DFT results

With B1WC, we obtain for Be3ZnS2Se2 (R3m) (-3% (0001) biaxial strain) a computed minimum direct band gap of 3.340 eV.
With HISS, we obtain for ordered Sn0.125Ge0.75Si0.125 (P3m1) a computed minimum direct band gap of 0.290 eV.
Calculations on MgGa2GeN4 (Pm) (in the unit cell of MgAl2GeN4) with r2SCAN0 yield a computed minimum direct band gap of 4.274 eV.
Calculations on KNa2CdH5 (Immm) (in the unit cell of KNa2MgH5) with optB88-vdW yield a computed minimum direct band gap of 2.139 eV.